First-principles data

| crystal | space group | case | theory | remark | result |
|---|---|---|---|---|---|
| a shorted capacitor of wurtzite Al0.67Sc0.33N (0001) between Pt(111) electrodes | - | 8 cation planes thick, ordered alloy with zigzag chains of the rarer cation, fcc Pt strained to fit the film, abrupt single-domain model, with Nb in place of the metal of the electrode's first plane at its top interface, at the top electrode | LDA on r2SCAN+rVV10 geometries | the same calculation in r2SCAN+rVV10 missed its lab check; an electrode reconstructed; includes any change in the interface's bonding | change in the interfacial barrier EC − EF on ferroelectric switching (P away from minus toward the electrode) -0.74 eV |
| Al(CH3)2 adsorbate on D0₂₃-type ZrAl3(110), Al termination | - | - | RPBE//rev-vdW-DF2 | the same calculation in rev-vdW-DF2 missed its lab check; some starts fell apart, so it may be short-lived | E_form (ref. Al(s), CH4(g), H2(g)) 1.11 eV |
| SiC (carborundum) | #216 | indium on the silicon sublattice at the Si-core 90° Shockley partial dislocation, Burgers vector 1/6⟨112⟩, line along ⟨110⟩, glide plane (111), core structure: glide set, with the double-period reconstruction, one defect per 12.3 Å of line | dielectric-dependent r2SCAN hybrid on r2SCAN geometries | the same calculation in r2SCAN missed its lab check in Si | binding energy to the dislocation (positive = attractive) for a mid-gap Fermi level, charge state +1 at the core and -1 in the bulk 1.18 eV |
| oxygen vacancy near the HfSiO4/Si(001) interface | - | 0.9 Å into the amorphous HfSiO4 from interface 1, the upper (001) face of Si against HfSiO4, total charge +1, reaction: among the atoms of Si-H-Si, a step that breaks Si-H and forms Si-Si, O-Hf and O-H | HISS | one path at one site in one model; not checked against measurements | reaction energy (negative = exothermic) -0.13 eV |
| Ca adatom on a free-standing 1T-PtS2 monolayer containing a single top-layer S vacancy | - | transition state for permeation through the layer | r2SCAN+rVV10 | - | height relative to the layer mid-plane (negative below) 1.52 angstrom; q_Bader(Ca) 1.49 e; Hirshfeld moment on Ca 0.00 Bohr magnetons; total spin magnetic moment 0.0 Bohr magnetons; minimum Ca–Pt separation 2.69 angstrom; structural deformation energy of the sheet 3.82 eV |
| Sc diffusion along the coincidence interface of Rh(111) with Al-terminated α-Al2O3(0001) | - | matched at 3:1 surface cells, rotated by 30°, Al2O3 strained by -2.2% and -2.2% | DFT (r2SCAN) | this method missed its lab check; an idealized interface; the cell's two interfaces act on each other across the thin layer | segregation energy relative to the most stable site in bulk Rh (negative = favourable) -1.36 eV |
| Ru (elemental ruthenium) | #194 | interstitial carbon atom paired with a substitutional phosphorus atom on the ruthenium site, 96-site supercell, pair distance 1.71 Å, no shared host neighbors, C coordinated to 3 Ru | PBEsol on rescaled r2SCAN geometries | not checked against measurements; the interaction reaches far, so further shells and periodic images may matter | binding energy Eb (positive values indicate an attractive interaction) 0.103 eV |
| amorphous In-Ga-Zn oxide (In:Ga:Zn = 5:1:6) | - | O atom (bonded to 1 In, 1 Ga and 1 Zn; 2.56 Å from the defect) at interstitial H (charge -1; as a hydroxyl; nearest metals Zn at 2.4 Å, Zn at 2.4 Å, In at 2.6 Å, In at 2.7 Å and Ga at 3.1 Å) | HSE06 on r2SCAN geometries | such values missed their lab check; a learned potential made the glass; it may ionize in a larger cell; metals trap two of the electrons, and in HSE06 such forms are almost never as stable as charge +1 | oxygen-17 quadrupolar coupling C_Q 5.24 MHz |
| Zn-W co-doped wurtzite GaN with 37.5% Zn and 12.5% W on the cation sites | - | stress-free, Ga24Zn18W6N48 SQS supercell, one configuration, monodomain | hybrid DFT (HSE06) | the same calculation in r2SCAN+rVV10 missed its lab check | piezoelectric coefficient d33 3.3 pm/V; piezoelectric coefficient d31 -1.3 pm/V; piezoelectric coefficient d15 -1.6 pm/V; piezoelectric strain coefficient d33,f of a laterally clamped film, along c 2.44 pm/V |
| clean Al(111) | - | ordered monolayer of the phosphonic acid C6H2F5O3P (R-PO(OH)2 → RPO3H* + ½ H2, R = pentafluorophenyl), 2.9 molecules/nm², 1 per cell | rev-vdW-DF2 | not checked against measurements; a thicker slab binds a little more weakly | ΔE_rxn per molecule (vs uncoated surface + gas, negative if favourable) -2.70 eV; areal reaction energy ΔE/A (uncoated surface and gas as reference, ΔE < 0 favorable) -7.8 eV/nm² |
| TaN (tantalum(III) nitride) | #225 | substrate-free layer, 1.1 nm thick, parallel to the (100) plane, conduction along [001] at 300 K, 5 atomic planes thick | RPBE on rescaled r2SCAN geometries | not checked against measurements | conductance per unit width in the ballistic limit (Fermi energy shifted by -0.2 eV) 12.5 G₀/nm; conductance per unit width in the ballistic limit (Fermi energy shifted by -0.1 eV) 12.7 G₀/nm; conductance per unit width in the ballistic limit (Fermi energy shifted by +0.1 eV) 14.7 G₀/nm; conductance per unit width in the ballistic limit (Fermi energy shifted by +0.2 eV) 14.4 G₀/nm |
| SiO2 on the polar faces of Al0.25Ga0.75N | - | N atom (bonded to 1 Si at 1.78 Å, 1 Al at 1.99 Å and 2 Ga at 2.01 to 2.02 Å; bonded to the added Si; 1.3 Å into the Al0.25Ga0.75N from the interface at the metal face (0001) of Al0.25Ga0.75N) at a Ga dangling bond (backed by three N) with Si in place of the Ga (charge +1; spin moment 1 μB; 0.8 Å into the Al0.25Ga0.75N from the interface at the metal face (0001) of Al0.25Ga0.75N) in a stack | PBEsol ΔSCF on HSE06 geometries | atoms' shifts narrowly missed their lab check; one small model of the interface; the mean of any spin-split line | N 1s BE shift vs. the same atom without the defect 1.07 eV |